Calculated properties

At the DFT (r2SCAN) level, RhRbSeS [R3m] shows a volume per atom of 22.6 Å^3/atom.
At the DFT (r2SCAN) level, Y2AsS [R-3m] shows a spectral width of the hyperbolic regime of 0.00 eV and an interband ε2 averaged over 800–2500 nm of 1.1.